Simulation summary

crystal	system	method	remark	result
gaseous PBr	name: phosphorus monobromide	binary-encounter-Bethe (BEB) theory on Hartree-Fock orbitals with an ωB97M-V threshold	this method missed its lab check	maximum total electron ionization cross section σ_max 7.82 Å²
gaseous Ge(SiCl3)Cl3	name: trichloro(trichlorosilyl)germane	binary-encounter-Bethe (BEB) theory on Hartree-Fock orbitals with an ωB97M-V threshold	this method missed its lab check	maximum total electron ionization cross section σ_max 22.3 Å²
gaseous TaH2	name: tantalum dihydride	binary-encounter-Bethe (BEB) theory on G0W0 levels//ωB97X-D3(BJ)	not checked against measurements; a ground state's spin is unsure	maximum total electron ionization cross section σ_max 7.98 Å²; electron energy at the ionization cross section maximum 54 eV
gaseous GeMe2(OH)2	name: dihydroxydimethylgermane	binary-encounter-Bethe (BEB) theory on G0W0 levels//ωB97X-D3(BJ)	this method missed its lab check	maximum total electron ionization cross section σ_max 13.5 Å²
gaseous GeH(OH)	name: hydrido(hydroxo)germanium	binary-encounter-Bethe (BEB) theory on G0W0 levels//ωB97X-D3(BJ)	this method missed its lab check	maximum total electron ionization cross section σ_max 6.11 Å²
gaseous SiMe3I	name: iodotrimethylsilane	binary-encounter-Bethe (BEB) theory on Hartree-Fock orbitals with an ωB97M-V threshold	this method missed its lab check	maximum total electron ionization cross section σ_max 17.3 Å²
gaseous ZrF4(AsH3)	name: (arsine)tetrafluorozirconium	binary-encounter-Bethe (BEB) theory on G0W0 levels//ωB97X-D3(BJ)	not checked against measurements	maximum total electron ionization cross section σ_max 12.9 Å²; electron energy at the ionization cross section maximum 96 eV
gaseous Co(allyl)	name: (allyl)cobalt	binary-encounter-Bethe (BEB) theory on G0W0 levels//ωB97X-D3(BJ)	not checked against measurements	maximum total electron ionization cross section σ_max 13.7 Å²; electron energy at the ionization cross section maximum 78 eV
gaseous ZrCpMe2	name: (cyclopentadienyl)dimethylzirconium	binary-encounter-Bethe (BEB) theory on G0W0 levels//ωB97X-D3(BJ)	not checked against measurements	maximum total electron ionization cross section σ_max 25.0 Å²; electron energy at the ionization cross section maximum 68 eV
gaseous Ga(NMe3)	name: (trimethylamine)gallium	binary-encounter-Bethe (BEB) theory on Hartree-Fock orbitals with an ωB97M-V threshold	this method missed its lab check	maximum total electron ionization cross section σ_max 14.9 Å²
gaseous IrF2Cl	name: chlorodifluoroiridium	binary-encounter-Bethe (BEB) theory on G0W0 levels//ωB97X-D3(BJ)	not checked against measurements	maximum total electron ionization cross section σ_max 11.3 Å²; electron energy at the ionization cross section maximum 87 eV
gaseous Mo(iPrCp)2	name: bis(isopropylcyclopentadienyl)molybdenum	binary-encounter-Bethe (BEB) theory on G0W0 levels//ωB97X-D3(BJ)	not checked against measurements	maximum total electron ionization cross section σ_max 50.3 Å²; electron energy at the ionization cross section maximum 69 eV